Pt (Fm-3m), Ta on Pt's site at the coherent twin boundary on (111)
functional: PBEsol on r²SCAN geometries
remark: not checked against measurements; the reference site may not be converged
segregation energy at the site closest to the fault plane (negative = bound): -0.046 eV
E_seg at the most stable site near the fault, negative for binding: -0.059 eV

Al3Sc (Pm-3m), Ru on Al's site at the coherent twin boundary on (111), a mirror twin
functional: PBEsol on rescaled r²SCAN geometries (VASP)
remark: not checked against measurements
segregation energy at the site closest to the fault plane (negative = bound): -0.204 eV

NiAl (Pm-3m), Pt on Al's site at the antiphase boundary on (110), with a shift of 1/2[1-11], after sliding sideways from the ideal structure
functional: PBEsol on r²SCAN geometries
remark: not checked against measurements; the reference site may not be converged
segregation energy at the site closest to the fault plane (negative = bound): -0.282 eV

Sb in place of one Rh atom 0.8 Å below the Si-terminated MnP-type RhSi(011) surface, axes b < a < c, Sb relaxes off the site
functional: BEEF-vdW on rescaled rev-vdW-DF2 geometries
remark: the same calculation in rev-vdW-DF2 missed its lab check on pure metals; reference state: a whole plane shifted sideways, so it may depend on the slab's size; reference state: metastable, as a structure with a displaced host atom lies lower
impurity segregation energy, E(this site) − E(same site type 3.3 Å deep): -1.88 eV

Al (Fm-3m), Cu on Al's site at the top of the slip by 1/6[11-2] on (111)
functional: PBEsol on r²SCAN geometries
remark: not checked against measurements
segregation energy at the site closest to the fault plane (negative = bound): 0.009 eV
E_seg at the most stable site near the fault, negative for binding: -0.018 eV

Ti (P63/mmc), S on Ti's site at the I2 stacking fault on (0001)
functional: RPBE on r²SCAN geometries
remark: not checked against measurements; the reference site may not be converged; a lower structure may be missing
segregation energy at the site closest to the fault plane (negative = bound): -0.317 eV

AlAs (F-43m), Te on As's site at the intrinsic stacking fault on (111), charge +1
functional: DFT-r2SCAN
remark: not checked against measurements
dopant segregation energy at the site closest to the fault plane, taken from the side of the polar fault with the lower dopant energy, negative values meaning segregation is favored: 0.013 eV
dopant segregation energy at the most favorable site near the fault, taken from the side of the polar fault with the lower dopant energy, negative values meaning segregation is favored: -0.008 eV

As in place of one N atom in the top plane of the TiN(100) surface, As relaxes off the site
functional: r²SCAN+rVV10 on rescaled rev-vdW-DF2 geometries
remark: the same calculation in rev-vdW-DF2 missed its lab check on pure metals; reference state: run without spin, though it may be magnetic
impurity segregation energy, E(this site) − E(same site type 4.3 Å deep): -5.59 eV

GaAs (F-43m), Tl on Ga's site at the antiphase boundary on (110), after sliding sideways from the ideal structure, charge 0
functional: HSE06 on r²SCAN geometries (VASP)
remark: not checked against measurements; the reference site may not be converged
segregation energy at the site closest to the fault plane (negative = bound): -0.177 eV

Mo (Im-3m), W on Mo's site at the top of the slip by 1/2[1-11] on (110)
functional: DFT-r2SCAN
remark: not checked against measurements
segregation energy at the site closest to the fault plane (negative = bound): 0.055 eV
E_seg at the most stable site near the fault, negative for binding: 0.003 eV
Δγ per 1% of sites (dilute random solution estimate): 4.1 mJ/m²

W in place of one Si atom in the top plane of the Co/Si-terminated CoSi(100) surface
functional: RPBE on rescaled rev-vdW-DF2 geometries
remark: the same calculation in rev-vdW-DF2 missed its lab check on pure metals
impurity segregation energy, E(this site) − E(same site type 4.4 Å deep): 0.14 eV

Sb_Ta in TaSi2(10-12) (Si-terminated, site depth 0.8 Å), Sb relaxes off the site
functional: BEEF-vdW on rescaled rev-vdW-DF2 geometries
remark: the same calculation in rev-vdW-DF2 missed its lab check on pure metals; metastable, as the impurity lies lower away from the site; reference state: metastable, as a structure with a displaced host atom lies lower
impurity segregation energy, E(this site) − E(same site type 4.2 Å deep): -3.56 eV